compound & case & theory & remark & harmonic frequency [1/cm] \\
\hline
otherwise clean Si(001)-2×1 & band of the Si-H stretch of SiH bonded to three Si (one mode per cell) at the reacting site after the step SiH2* → SiH* + H* (bridging neighbouring atoms of two dimers in one row (Si and Ge)), 2.4 nm² cell & rev-vdW-DF2 & the product may have lower forms & 2080 \\